{"formula": "orthorhombic I3InSr", "sg": "Cmcm", "xc": "the RPA on a reaction (on r²SCAN's orbitals)", "RPA reaction energy for release of solid iodine [eV per I atom]": 1.06}
{"formula": "tetragonal AgI4In", "sg": "I-4", "xc": "the RPA on a reaction (on r²SCAN's orbitals)", "RPA reaction energy for release of solid iodine [eV per I atom]": 0.78}
{"formula": "monoclinic AuI4In", "sg": "P2_1/m", "case": "reaction: release_I", "xc": "the RPA on a reaction (on r²SCAN's orbitals)", "RPA reaction energy for release of solid iodine [eV per I atom]": -0.09}